amorphous HfO2 surface with an OH density of 6.7 nm⁻², reaction O-H* + Hf(NMe2)4 → O-Hf(NMe2)3* + HNMe2 (Hf(NMe2)4 = tetrakis(dimethylamido)hafnium) at a full inhibitor layer of benzotriazole (bound by benzotriazole + OH* → C6H4N3* + H2O; 4.2 per nm²), less one molecule per cell,, 1.19 nm² cell, gas at 10 Pa by transition-state theory on ωB97M-V//r2SCAN+rVV10 (remark: not checked against measurements; a lower path may exist; a surface atom is drawn up, over an unknown barrier; an unconfirmed saddle; one patch of a glass that a learned potential made; with estimated vibrations) => common logarithm of the net per-site reaction rate in s⁻¹ at 150 °C, competition from other reactions ignored -23.6, common logarithm of the net per-site reaction rate in s⁻¹ at 250 °C, competition from other reactions ignored -20.1, common logarithm of the net per-site reaction rate in s⁻¹ at 350 °C, competition from other reactions ignored -17.8